DFT results

| Formula | Symmetry | System | Theory | Remark | Energy of substitution [eV] |
|---|---|---|---|---|---|
| Al$_{2}$AsSb | Pm | silicon substitutional on aluminum (site 1 of 6), 1 in every 12 substituted | PET-OMAD-S (machine-learned potential) | - | 0.88 |
| Fe$_{2}$USi$_{2}$ | I4/mmm | manganese substitutional on iron, 1 in every 10 substituted | PBEsol | - | 0.35 |
| Cd$_{3}$MgSeTe$_{3}$ | Amm2 | bromine substitutional on selenium, 1 in every 4 substituted | HSE06 | doubtful: it includes the strain energy of another functional's geometry | 0.99 |
| GeBi2Te4 | R-3m | Re substituting for Bi, 1 in 8 | mBEEF | doubtful: it includes the strain energy of another functional's geometry | 2.53 |
| Sn$_{4}$TaS$_{6}$Se$_{4}$ | P3m1 | antimony substitutional on tin (site 2 of 4), 1 in every 12 substituted | rev-vdW-DF2 | doubtful: it includes the strain energy of another functional's geometry | 0.88 |
| LaZnSi | P63/mmc | In substituting for Si, 1 in 12 | optB88-vdW | doubtful: it includes the strain energy of another functional's geometry | 0.91 |
| MoWTa$_{2}$S$_{8}$ | Imm2 | bromine substitutional on sulfur (site 4 of 4), 1 in every 16 substituted | vdW-DF2 | - | 1.01 |
| delta-MoN | P6$_{3}$mc | germanium substitutional on molybdenum (site 1 of 2), 1 in every 16 substituted | r2SCAN | doubtful: a reported test of magnetic order or of stability may not show what is said of it | 4.48 |
| InIr$_{4}$Se$_{8}$ | I$\bar{4}$m2 | platinum substitutional on iridium, 1 in every 8 substituted | OFR2 | doubtful: it includes the strain energy of another functional's geometry | -0.46 |
| RbTe | Pbam | Ca substituting for Rb, 1 in 16 | SCAN+rVV10 | doubtful: it includes the strain energy of another functional's geometry | 0.15 |
| Mg5ZnN4 | Pmmn | Si substituting for N (6-fold site), 1 in 16 | HSE06 | doubtful: it includes the strain energy of another functional's geometry | 4.16 |
| A15 Nb3Pt | Pm-3n | Sc substituting for Pt, 1 in 8 | PET-OMAD-S (machine-learned potential) | - | 2.22 |
| Al$_{4}$CuAg$_{2}$ | R3m | indium substitutional on aluminum (next to 3 Ag, 6 Al and 3 Cu), 1 in every 16 substituted | SOGGA | doubtful: it includes the strain energy of another functional's geometry | 0.50 |
| PdSi$_{3}$P$_{4}$ | I$\bar{4}$2m | arsenic substitutional on silicon (site 1 of 2), 1 in every 12 substituted | r2SCAN | - | 1.92 |
| BiInO$_{4}$ | Cmmm | nitrogen substitutional on oxygen (next to 2 Bi and 1 In), 1 in every 16 substituted | MACE-MPA-0 (machine-learned potential) | - | 4.10 |
| Ru$_{4}$TaHf$_{3}$ | P4/mmm | scandium substitutional on hafnium (site 2 of 2), 1 in every 12 substituted | r2SCAN | - | -0.37 |
| YZrBi | I4/mmm | Sn substituting for Bi, 1 in 10 | r2SCAN | - | 0.00 |
| InCuGeO$_{4}$ | Cc | tin substitutional on germanium, 1 in every 4 substituted | r2SCAN | - | 1.06 |
| zircon-type VLuO$_{4}$ | - | sodium substitutional on vanadium, 1 in every 6 substituted | BLYP | doubtful: it includes the strain energy of another functional's geometry | 12.51 |
| stannite-type SnZnCu$_{2}$Se$_{4}$ | - | iridium substitutional on tin, 1 in every 4 substituted | MACE-MPA-0 (machine-learned potential) | - | 2.03 |
| TaSi$_{2}$ | P3$_{1}$12 | manganese substitutional on tantalum, 1 in every 9 substituted | r2SCAN | - | 1.72 |
| Nb$_{5}$Si$_{3}$ | Fmmm | gallium substitutional on silicon (9-fold site), 1 in every 12 substituted | r2SCAN+SOC | doubtful: it includes the strain energy of another functional's geometry | 0.78 |
| VIr3 | Pm-3m | Hf substituting for V, 1 in 8 | HSE06 | - | -1.26 |
| Pd$_{6}$Ge$_{2}$As | P31m | aluminum substitutional on germanium, 1 in every 12 substituted | r2SCAN | - | -1.18 |
| SnCu$_{2}$Au$_{2}$ | I4mm | palladium substitutional on gold (10-fold site), 1 in every 10 substituted | PET-MAD-S 1.6 (machine-learned potential) | - | -0.47 |
| L10 PtCo | P4/mmm | calcium substitutional on platinum, 1 in every 16 substituted | r2SCAN | doubtful: it includes the strain energy of another functional's geometry | 1.56 |
| 4Hb-TaS$_{2}$ | - | cadmium substitutional on tantalum (site 2 of 2), 1 in every 12 substituted | r2SCAN+D3(BJ) | - | 3.75 |
| CoIrLaSi$_{2}$ | I$\bar{4}$m2 | zinc substitutional on cobalt, 1 in every 5 substituted | PET-OMat-S (machine-learned potential) | - | 1.08 |
| ZrSSe | Pm | tantalum substitutional on zirconium (next to 4 S and 2 Se), 1 in every 8 substituted | MACE-MPA-0+D3(BJ) (machine-learned potential) | - | 1.63 |
| Zn$_{2}$HgCdSe$_{4}$ | P1 | indium substitutional on zinc (site 2 of 2), 1 in every 8 substituted | r2SCAN | - | 0.95 |
| IrB | P6$_{3}$/mmc | aluminum substitutional on boron, 1 in every 16 substituted | r2SCAN | - | 0.72 |
| NbBiO$_{4}$ | C2/c | tin substitutional on niobium, 1 in every 4 substituted | rMS-RPBEl | doubtful: it includes the strain energy of another functional's geometry | 5.75 |